When the vacancy–phosphorus complex (V_C–P_Si) in 4H-silicon carbide (4H polytype, charge +2, spin 1/2, on the quasi-cubic site of C and the quasi-cubic site of Si, about C3v symmetry, nucleus: Si with 3 C at 1.85 to 1.86 Å, 3.25 Å from the atom with the most spin, mean of 3 alike) is calculated with PBEsol on HSE06 geometries (remark: the isotropic part lacks core polarization), the isotropic hyperfine constant a(²⁹Si) is -42.3 MHz and the silicon-29 dipolar hyperfine coupling constant (A∥ − A_iso)/2 is -6.79 MHz.
We ran DD-PBE0 on HSE06 geometries on carbon at an interstitial site in diamond cubic silicon in Fd-3m (charge +1, spin 1/2, about C2v symmetry, nucleus: Si with 4 Si at 2.35 to 2.36 Å, 7.02 Å from the atom with the most spin, mean of 4 alike) (remark: the isotropic part lacks core polarization) and found that its isotropic hyperfine constant a(²⁹Si) is -3.29 MHz and its silicon-29 dipolar hyperfine coupling constant (A∥ − A_iso)/2 is -0.86 MHz.
We ran DD-PBE0 on HSE06 geometries on interstitial Fe in β-Si3N4 in P63/m (charge 0, spin 1, about S6 symmetry, nucleus: Si with 4 N at 1.73 to 1.74 Å, 3.46 Å from the atom with the most spin, mean of 6 alike) (remark: the isotropic part lacks core polarization) and found that its isotropic hyperfine constant a(²⁹Si) is 3.81 MHz and its silicon-29 dipolar hyperfine coupling constant (A∥ − A_iso)/2 is -0.47 MHz.
We ran DD-PBE0 on HSE06 geometries on zinc substituting for silicon in disilicon dinitride oxide (Si2N2O) in Cmc2_1 (charge -1, spin 1/2, about C1 symmetry, nucleus: Si with 1 O at 1.62 Å and 3 N at 1.71 to 1.73 Å, 1.73 Å from the atom with the most spin, the higher in isotropic coupling's size of 2 such) (remark: the isotropic part lacks core polarization) and found that its isotropic hyperfine constant a(²⁹Si) is 31.0 MHz and its silicon-29 dipolar hyperfine coupling constant (A∥ − A_iso)/2 is -0.46 MHz.
We ran PBEsol on HSE06 geometries on a vacancy of Si next to interstitial Li in α-quartz SiO2 in P3221 (charge -2, spin 1/2, about C1 symmetry, nucleus: Si with 4 O at 1.60 to 1.64 Å, 1.6 Å from the atom with the most spin) (remark: HSE06, which gave the structure, may spread the hole too far; the isotropic part lacks core polarization) and found that its isotropic hyperfine constant a(²⁹Si) is 25.8 MHz and its silicon-29 dipolar hyperfine coupling constant (A∥ − A_iso)/2 is 1.50 MHz.